First-principles data

compound, space group, functional, result
CaMg₆MnO₈, #123, r2SCAN, Neel temperature 105 K; magnetic ordering temperature in the mean-field approximation 254 K; Weiss constant θ -264 K; width of the magnon spectrum 27 meV; highest magnon speed 12 km/s
Sr₂MnHfS₅, #36, r2SCAN, average Bader charge of Sr 1.55 e; average Bader charge of Mn 1.18 e; average Bader charge of Hf 2.26 e; average Bader charge of S -1.31 e
Ba₂Ir₂In₃, #12, r2SCAN, imaginary part of the dielectric constant due to interband transitions at 3 eV 13; imaginary part of the dielectric constant due to interband transitions at 5 eV 5.6
C₁₈H₁₀N₄O₄Zn, #2, r2SCAN+rVV10, E_hull 223 meV/atom; E_coh 5.46 eV atom⁻¹; density ρ 1.86 g/cm^3